Calculated properties

rhombohedral LaFAt2 in R3m, #160, substitutional tellurium impurity at the astatine site (Te_At) (site 1 of 2), 1 in 14; SOGGA; net spin moment of the cell: 0.996 μB
rhombohedral barium lead iodide BaPb2I6 in R-3m, #166, neutral antisite iodine on the lead sublattice (I_Pb), 36-atom cell; r2SCAN+D3(BJ); net spin moment of the cell: 1.002 μB; largest spin moment on one atom: 0.308 μB
NaCl-type stannous telluride, substitutional cobalt impurity at the tin site (Co_Sn), 1 in 16; r2SCAN; net spin moment of the cell: 3 μB; largest spin moment on one atom: 2.379 μB
hexagonal beta-CuCNS, substitutional tellurium impurity at the copper site (Te_Cu), 1 in 8; PBEsol; net spin moment of the cell: 0.998 μB; largest spin moment on one atom: 0.291 μB